First-principles data

At the rev-vdW-DF2 level, Cu substituting for one Co atom at a depth of 0.1 Å in Co/Si-terminated CoSi(100) (remark: this method missed its lab check on pure metals; the clean slab may be magnetic) shows a substitution energy (Cu taken from solid Cu, Co returned to ferromagnetic solid Co) of 0.31 eV. At the r²SCAN+rVV10 on rescaled rev-vdW-DF2 geometries level, substitutional Mo at the Si site 0.3 Å below the Ni/Si-terminated NiSi(111) surface (lattice constants ordered b < a < c, molybdenum displaced from the site upon relaxation) (remark: the same calculation in rev-vdW-DF2 missed its lab check on pure metals) shows a substitution energy (Mo taken from solid Mo, Si returned to solid Si) of 2.13 eV and a segregation energy (from the like site 4.9 Å deep, negative if this site is favored) of -0.66 eV. At the RPBE on rescaled rev-vdW-DF2 geometries level, Al in place of one Ir atom 4.4 Å below the Al/Ir-terminated IrAl(110) surface (remark: the same calculation in rev-vdW-DF2 missed its lab check on pure metals) shows a substitution energy (Al taken from solid Al, Ir returned to solid Ir) of 1.80 eV. At the RPBE on rescaled rev-vdW-DF2 geometries level, the (112) slab of tetragonal MoSi2 with one Ir atom substituted at the Mo site 5.0 Å below its Si-terminated surface (remark: the same calculation in rev-vdW-DF2 missed its lab check on pure metals) shows a substitution energy (Ir taken from solid Ir, Mo returned to solid Mo) of 0.43 eV. According to rev-vdW-DF2, Pt in place of one Ir atom in the top plane of the stepped Ir(211) surface (remark: this method missed its lab check on pure metals) has a substitution energy (Pt taken from solid Pt, Ir returned to solid Ir) of -0.60 eV and a segregation energy (from the like site 4.6 Å deep, negative if this site is favored) of -0.85 eV. At the RPBE on rescaled rev-vdW-DF2 geometries level, Si-terminated CoSi2(111) with one Si atom in the surface plane replaced by In (remark: the same calculation in rev-vdW-DF2 missed its lab check on pure metals; the thin clean slab is slightly more stable with its upper planes slid) shows a substitution energy (In taken from gaseous InH3 minus 3/2 H2, Si returned to solid Si) of -1.36 eV and a segregation energy (from the like site 6.1 Å deep, negative if this site is favored) of -1.70 eV. At the BEEF-vdW on rescaled rev-vdW-DF2 geometries level, C in place of one Ru atom 4.2 Å below the Ru(0001) surface (C relaxes off the site) (remark: the same calculation in rev-vdW-DF2 missed its lab check on pure metals) shows a substitution energy (C taken from gaseous CH4 minus 2 H2, Ru returned to solid Ru) of 4.52 eV. At the rev-vdW-DF2 level, Sn in place of one Pt atom in the top plane of the Pt(111) surface (remark: this method missed its lab check on pure metals) shows a substitution energy (Sn taken from solid α-Sn, Pt returned to solid Pt) of -2.17 eV and a segregation energy (from the like site 4.6 Å deep, negative if this site is favored) of -0.89 eV.